DFT results

| Crystal | Symmetry | Method | Result |
|---|---|---|---|
| Pd4Hg5Te | P-4m2 | r2SCAN+rVV10 | volume 20.2 Å³ per atom |
| V3O5 | P21/c | r2SCAN+U | lead of parallel spins over the best other order 7 meV per magnetic atom |